Computed values

CaSnSr (space group Pnma) / DFT-HSE06 / formation energy from the elements: -0.75 eV atom⁻¹
In₈La₃Li₃ (space group Immm) / r2SCAN+rVV10 / formation energy from the elements: -0.55 eV atom⁻¹
Te₂TlTm (space group R-3m) / r2SCAN+rVV10 / formation energy from the elements: -1.20 eV atom⁻¹
NbRu₂Si (space group Fm-3m) / DFT-r2SCAN / formation energy from the elements: -0.49 eV atom⁻¹
Ag₁₆Ca₇CuSe₁₆ (space group Cm) / HSEsol / formation energy from the elements: -0.87 eV atom⁻¹
In₃S₆Sc (space group R3) / r2SCAN+rVV10 / formation energy from the elements: -1.11 eV atom⁻¹
ScAgSn2 (space group P4/mmm) / DFT-r2SCAN / formation energy from the elements: -0.32 eV atom⁻¹
CoMn₆Ru (space group Cmmm) / DFT-r2SCAN / formation energy from the elements: -0.14 eV atom⁻¹